Task: estimate the ωB97X-D3(BJ) result for gaseous LaCl2(NEt2) (name: dichloro(diethylamido)lanthanum).
Answer: center-to-ligand La-Cl separation 2.632 Å, La–N separation 2.245 Å, ∠Cl–La–Cl 123 °, smallest angle between La–Cl and La–N bonds at the same La atom 115 ° and max. bond angle Cl-La-N 121 °